Crystal, Symmetry, Case, Theory, Remark, Work function [eV]
(001) Ni₆Ir₂Mn surface, P1̄, 16.2 Å thick layer, GGA-PBEsol, not the ground state, 4.67
SnAg₅Sc₆, -, "(001) slab, ≈7-Å-thick layer, film plane {110} in the underlying cubic frame, outermost Ag exchanged for Cd", WC, -, 3.47
(110) HgGd surface, Pm3̄m, 7.8 Å thick layer, GGA-PBEsol, -, 3.49
(112̄0) IrCr surface, P6̄m2, 4.0 Å thick layer, GGA-PBEsol, -, 4.89
(100) PtZnCaGe₂ surface, I4̄m2, 4.2 Å thick layer, r2SCAN+SOC, -, 3.68
(101̄0) AuV₆ surface, R3̄, 6.4 Å thick layer, GGA-PBEsol, -, 4.40
(110) Cu₃Au surface, Pmmm, 4.3 Å thick layer, HSE, -, 4.90
(100) In₃PtBa surface, I4mm, 4.8 Å thick layer, v2-sregTM, -, 3.27
SrAgAl2Si, Imm2, "(010) surface, 8.8 Å film", HSE, -, 3.66
(110) Ge₂C surface, I4₁/amd, 7.4 Å thick layer, GGA-PBEsol, -, 5.07
Mg2Si, P-62m, "(10-10) surface, 6.1 Å film", r2SCAN+rVV10, -, 4.02
(100) GaPtNb₆ surface, I4/mmm, 11.9 Å thick layer, r²SCAN, -, 4.61
(010) Pd₂AsTe surface, P2₁/c, 9.7 Å thick layer, GGA-PBEsol, -, 4.88
(101̄1) Ga₂BaGe₂ surface, P3̄m1, 13.4 Å thick layer, EV93, -, 2.93
(110) PdNbSi surface, Pnma, 9.7 Å thick layer, optB88-vdW, -, 4.14
(001) NiGe surface, P4/nmm, 9.6 Å thick layer, r²SCAN, "doubtful: the k-mesh, or the interpolation on it, may be too coarse", 4.72